| formula | symmetry | system | method | remark | result |
|---|---|---|---|---|---|
| Ti$_3$Nb$_3$Co$_7$ | R3m, no. 160 | neutral $\mathrm{Co_{Ti}}$ center (site 2 of 3), cell size N$_{atoms}$ = 52 | r²SCAN | doubtful | mean density of states in a window of roughly ±0.4 eV centred on E$_F$ 1.013 states/eV per atom; spin polarization near the Fermi level -19.46 %; total spin magnetic moment of the cell 31.66 Bohr magnetons; maximum local spin moment 1.807 Bohr magnetons |
| Hf3Ti2W3C4 | P3m1 | neutral W vacancy (site 3 of 3), 48-atom cell | HSE | - | mean density of states in a window of roughly ±0.4 eV centred on E$_F$ 0.504 states/eV per atom |